compound  symmetry  system  functional  electron work function [eV]
GaNi2Y  Pnma  (001) surface, no spin  r2SCAN+rVV10  3.61
Au4Cu5  I4/mmm  (110) surface  DFT (r2SCAN)  4.83